Simulation summary

1. Ga2TaO5 (space group Pnnm): r2SCAN net magnetic moment 0.0 μB per atom
2. Zr2CO6 (space group P-1, No. 2): r2SCAN+rVV10 volume 12 Å³ per atom
3. Ni2Au (space group P-3, No. 147): r2SCAN formation energy 0.1 eV per atom
4. K4Na2Hg3PbSn2 (space group Cmcm), (001) surface: r2SCAN+rVV10 work function 1.4 eV
5. NiVF4 (space group P-421m, No. 113): r2SCAN+U formation energy -2.7 eV per atom
6. Fe3Ge (112) (space group I4/mmm, No. 139): r2SCAN work function 4.7 eV
7. Mg3MnScN4 (space group P2/c, No. 13): r2SCAN density 3.55 g/cm³, energy above competing phases 76 meV/atom, cohesive energy 4.58 eV/atom
8. Cu6InP3 (space group P3m1, No. 156): r2SCAN+rVV10 formation energy -0.1 eV per atom
9. ordered FeGa1.5Al2.5 (space group Fmm2, No. 42): r2SCAN volume 15 Å³ per atom
10. Ti4GaB6 (space group Cmmm, No. 65): the RPA on formation and cohesion (on r2SCAN's orbitals) (remark: from hcp Ti) formation energy by the RPA -0.89 eV per atom
11. Ba5CuC2O2 (space group Pm, No. 6): r2SCAN density 4.64 g/cm³, energy above competing phases 49 meV/atom, cohesive energy 4.61 eV/atom, states at Fermi level 0.18 per eV per atom
12. Mn3CuPo4 (space group P-42m): r2SCAN bulk modulus 15 GPa
13. Y5RuRh4H30 (space group C2/m, No. 12): r2SCAN formation energy -0.4 eV per atom
14. Ti5Mn4 (space group P-3m1): r2SCAN (remark: the magnetic order is undecided) largest atomic moment 3.15 μB, magnetisation 0.29 T, size of the spin polarisation at Fermi level 70 %, lead of parallel spins over the best other order -78 meV per magnetic atom
15. Fe8Ge (space group I4/mmm, No. 139): r2SCAN density 7.92 g/cm³, energy above competing phases 87 meV/atom, cohesive energy 4.54 eV/atom, states at Fermi level 0.69 per eV per atom
16. Mg3ZrO5 (space group Pc): r2SCAN+rVV10 net magnetic moment 0.0 μB per atom